DFT results

Task: estimate the r²SCAN result for CuFe2Sb2Ti2 in No. 160.
Answer: ρ_calc 7.70 g/cm3, E_hull (compound itself excluded from the hull) 128 meV per atom, cohesive energy (E_coh) 4.15 eV atom⁻¹ and electronic DOS g(EF) 0.36 per eV per atom